Crystal; Symmetry; Case; Theory; Remark; Result
AuBa8Cu5Zn2; Fmm2, #42; -; DFT-r2SCAN; doubtful: it relaxed to a cell whose proportions differ from the given one's by over 8%; atomic volume 34.7 A^3/atom
Co4MoPt2Ta; Amm2, #38; neutral antisite tantalum on the platinum sublattice (Ta_{Pt}) (site 1 of 2), 32-atom cell; DFT-PBEsol; -; "density of electronic states g(E) within roughly 0.4 eV on either side of the Fermi level 0.878 states/eV per atom; DOS spin polarization near E_F -0.73 %; net spin magnetic moment per cell 1.639 μ_B; maximum local spin moment 0.526 μ_B"
MgS2TeZn2; Imm2, #44; (100) face, 10.0 Å film; PBEsol+U; -; E_vac − E_CBM 3.58 eV
Cd2MgO4Zn; Cm, #8; neutral cadmium vacancy (V_{Cd}) (site 4 of 4), 32-atom cell, from the pure elements; DFT (LDA); doubtful: it includes the strain energy of another functional's geometry; defect formation enthalpy ΔH_f 5.64 eV
CoFe3Mn2; P3m1, #156; zinc on the cobalt site (Zn_{Co}), 1 in 6; DFT-HSE06; -; "density of electronic states g(E) within roughly 0.4 eV on either side of the Fermi level 0.250 states/eV per atom; DOS spin polarization near E_F -29.25 %; net spin magnetic moment per cell 101.2 μ_B; maximum local spin moment 3.583 μ_B"
La2MnNZn; P4/mmm, #123; neutral lanthanum vacancy (V_{La}), 30-atom cell; OFR2; -; "density of electronic states g(E) within roughly 0.4 eV on either side of the Fermi level 0.672 states/eV per atom; net spin magnetic moment per cell 0.000 μ_B; maximum local spin moment 3.212 μ_B"
At2Br; C2, #5; 2D sheet, 4 layers; rev-vdW-DF2; -; ionization potential (IP) 6.05 eV
BaAg4Sb2; P42/mnm; (100) surface, 4.2 Å film; DFT-r2SCAN; -; "mean NN distance 2.800 angstrom; slab thickness between the outermost nuclei 2.957 angstrom; smallest interatomic separation 2.668 angstrom"
CuGdGe; P63/mmc, #194; -; DFT-r2SCAN; -; "density of electronic states g(E) within roughly 0.4 eV on either side of the Fermi level 0.291 states/eV per atom; DOS spin polarization near E_F 45.52 %; maximum local spin moment 6.818 μ_B"
HgSe; Pmmn; (100) surface, 6.5 Å film; PET-OMat-S (machine-learned potential); -; surface energy σ 0.15 J/m²
Ag4Al3; I4/mmm; (001) surface, 13.9 Å film; LDA (VWN); -; density of electronic states g(E) within roughly 0.2 eV on either side of the Fermi level 0.461 states/eV per atom
CdI2-type S2Si; P-3m1, #164; gold on the silicon site (Au_{Si}), 1 in 9; HSE06+D3(BJ); -; substitution energy E_sub 3.62 eV
MnPt2Sc; I4/mmm, #139; (100) face, 8.2 Å film; DFT-PBEsol; -; computed band gap E_g 0.00 eV
As2B4PSb; Cm, #8; -; PET-MAD-S 1.6 (machine-learned potential); -; atomic volume 14.1 A^3/atom
CdMg2O4Zn; I-42m, #121; copper on the cadmium site (Cu_{Cd}), 1 in 8; HSEsol; -; "computed HOMO-LUMO gap 2.716 eV; net spin magnetic moment per cell 1 μ_B; maximum local spin moment 0.772 μ_B"
Ag11Sr3; C2/m, #12; lanthanum on the strontium site (La_{Sr}) (16-fold site), 1 in 6; DFT-PBEsol; -; "cell parameter a 14.43 angstrom; b 9.717 angstrom; lattice parameter c 4.593 angstrom; ⟨d_NN⟩ (dopant site, 16-fold coordination) 3.366 angstrom; change in cell volume per atom -0.394 %"
Nb2Ru5Ti3; P4/mmm, #123; -; SOGGA; -; density of electronic states g(E) within roughly 0.2 eV on either side of the Fermi level 0.687 states/eV per atom
CoGeNi; -; (10-10) slab, about 11 Å thick (on the ordered crystal's own axes), with Ru for the outermost Co; DFT-r2SCAN; -; magnetic moment 0.34 μB/atom
Ag3Al5; P-4m2, #115; cadmium on the silver site (Cd_{Ag}) (next to 4 Ag and 8 Al), 1 in 12; DFT-HSE06; -; substitution energy E_sub 0.37 eV
Ba3SiO5; I4/mcm; W substituting for Si, 1 in 4; DFT-HSE06; -; "cell parameter a 7.360 angstrom; lattice parameter c 11.60 angstrom; ⟨d_NN⟩ (dopant site, 4-fold coordination) 1.853 angstrom; change in cell volume per atom 4.762 %"
AuBaGa2Mg; Imm2, #44; (100) face, 4.5 Å film; DFT-PBEsol; -; surface energy σ 0.79 J/m²
wurtz-stannite Cu2HgSe4Si; -; tellurium on the mercury site (Te_{Hg}), 1 in 4; DFT-PBEsol; doubtful; "net spin magnetic moment per cell 0.416 μ_B; maximum local spin moment 0.082 μ_B"
L12 Pd3Sn; Pm-3m; Si substituting for Sn, 1 in 8; DFT-PBEsol; -; substitution energy E_sub 0.48 eV
InSrZn2; R3m, #160; (11-20) face, 8.8 Å film; DFT-HSE06; -; computed band gap E_g 0.00 eV